(10-12)-oriented SmCuSi surface (space group P63/mmc, hexagonal), top layer CuSi, then 2 Sm / r2SCAN meta-GGA / directionally averaged tensile surface stress 0.6 N/m